With r2SCAN meta-GGA, we obtain for Sn$_2$RhMg$_2$ in No. 12 a R at λ = 450 nm of 53 %, a R at λ = 550 nm of 54 %, a R at λ = 633 nm of 53 % and a R at λ = 650 nm of 54 %. Calculations on Zn$_8$Cr in No. 139 with r2SCAN meta-GGA yield a R at λ = 450 nm of 67 %, a R at λ = 550 nm of 72 %, a R at λ = 633 nm of 72 % and a R at λ = 650 nm of 73 %. Calculations on AuCu$_5$La$_6$ in No. 71 with r2SCAN meta-GGA yield a R at λ = 450 nm of 48 %, a R at λ = 550 nm of 53 %, a R at λ = 633 nm of 51 % and a R at λ = 650 nm of 52 %. With r2SCAN meta-GGA, we obtain for La2Ni3AgSb4 in P-4m2 a R at λ = 450 nm of 44 %, a R at λ = 550 nm of 49 %, a R at λ = 633 nm of 52 % and a R at λ = 650 nm of 52 %. Calculations on antiperovskite InLa$_3$N in No. 221 with r2SCAN+rVV10 yield a R at λ = 450 nm of 52 %, a R at λ = 550 nm of 51 %, a R at λ = 633 nm of 57 % and a R at λ = 650 nm of 58 %. With r2SCAN meta-GGA, we obtain for PdSr$_2$Ge$_2$ in No. 12 a R at λ = 450 nm of 40 %, a R at λ = 550 nm of 43 %, a R at λ = 633 nm of 42 % and a R at λ = 650 nm of 42 %. With r2SCAN meta-GGA, we obtain for ZnCu$_3$Ti$_8$ in No. 123 a R at λ = 450 nm of 55 %, a R at λ = 550 nm of 61 %, a R at λ = 633 nm of 59 % and a R at λ = 650 nm of 59 %. Calculations on Sc5Pd4Ga in P4/mmm with r2SCAN meta-GGA yield a R at λ = 450 nm of 30 %, a R at λ = 550 nm of 42 %, a R at λ = 633 nm of 55 % and a R at λ = 650 nm of 56 %. With r2SCAN meta-GGA, we obtain for CuPdP in No. 216 a R at λ = 450 nm of 14 %, a R at λ = 550 nm of 60 %, a R at λ = 633 nm of 88 % and a R at λ = 650 nm of 90 %. With r2SCAN meta-GGA, we obtain for Pd$_2$LaSi in No. 63 a R at λ = 450 nm of 40 %, a R at λ = 550 nm of 43 %, a R at λ = 633 nm of 53 % and a R at λ = 650 nm of 53 %. Calculations on Sc5Au2Ga2 in Cmce with r2SCAN meta-GGA yield a R at λ = 450 nm of 44 %, a R at λ = 550 nm of 49 %, a R at λ = 633 nm of 56 % and a R at λ = 650 nm of 57 %. With r2SCAN meta-GGA, we obtain for ZnLa$_2$ in No. 62 a R at λ = 450 nm of 66 %, a R at λ = 550 nm of 69 %, a R at λ = 633 nm of 66 % and a R at λ = 650 nm of 66 %. Calculations on Mn$_2$CrB$_4$ in No. 71 with r2SCAN meta-GGA yield a R at λ = 450 nm of 49 %, a R at λ = 550 nm of 53 %, a R at λ = 633 nm of 53 % and a R at λ = 650 nm of 53 %. With r2SCAN meta-GGA, we obtain for TaNb6Sb in Pm-3 a R at λ = 450 nm of 58 %, a R at λ = 550 nm of 59 %, a R at λ = 633 nm of 62 % and a R at λ = 650 nm of 62 %. With r2SCAN meta-GGA, we obtain for Cu$_2$RhLa$_2$ in No. 12 a R at λ = 450 nm of 48 %, a R at λ = 550 nm of 53 %, a R at λ = 633 nm of 54 % and a R at λ = 650 nm of 54 %. Calculations on IrSnSe$_4$ in No. 12 with r2SCAN+rVV10 yield a R at λ = 450 nm of 39 %, a R at λ = 550 nm of 35 %, a R at λ = 633 nm of 31 % and a R at λ = 650 nm of 30 %. Calculations on NbTiAs in No. 59 with r2SCAN meta-GGA yield a R at λ = 450 nm of 53 %, a R at λ = 550 nm of 55 %, a R at λ = 633 nm of 56 % and a R at λ = 650 nm of 56 %. Calculations on Pt$_8$YSb$_2$ in No. 12 with r2SCAN meta-GGA yield a R at λ = 450 nm of 50 %, a R at λ = 550 nm of 54 %, a R at λ = 633 nm of 57 % and a R at λ = 650 nm of 58 %. Calculations on Ga$_6$ZnSc in No. 65 with r2SCAN meta-GGA yield a R at λ = 450 nm of 74 %, a R at λ = 550 nm of 77 %, a R at λ = 633 nm of 78 % and a R at λ = 650 nm of 78 %. With r2SCAN meta-GGA, we obtain for Ru$_5$MoNb$_2$B$_2$ in No. 127 a R at λ = 450 nm of 61 %, a R at λ = 550 nm of 59 %, a R at λ = 633 nm of 57 % and a R at λ = 650 nm of 57 %. With r2SCAN meta-GGA, we obtain for Ba4PtGa3 in Pmm2 a R at λ = 450 nm of 43 %, a R at λ = 550 nm of 47 %, a R at λ = 633 nm of 48 % and a R at λ = 650 nm of 48 %. With r2SCAN meta-GGA, we obtain for Al$_2$Ga$_3$La$_2$ in No. 63 a R at λ = 450 nm of 58 %, a R at λ = 550 nm of 59 %, a R at λ = 633 nm of 60 % and a R at λ = 650 nm of 60 %. With r2SCAN meta-GGA, we obtain for PdBaP in No. 198 a R at λ = 450 nm of 37 %, a R at λ = 550 nm of 39 %, a R at λ = 633 nm of 47 % and a R at λ = 650 nm of 46 %. With r2SCAN meta-GGA, we obtain for Pd$_{20}$Mg$_3$Si$_6$ in No. 225 a R at λ = 450 nm of 50 %, a R at λ = 550 nm of 54 %, a R at λ = 633 nm of 63 % and a R at λ = 650 nm of 64 %.